DFT results

[SevenNet-0 (machine-learned potential)] Co2GeSi [P2_1/m, #11]: volume = 12.4 Å³/atom
[MACE-MPA-0+D3(BJ) (machine-learned potential)] Ga3As2Sb [Pm]: volume = 24.7 Å³/atom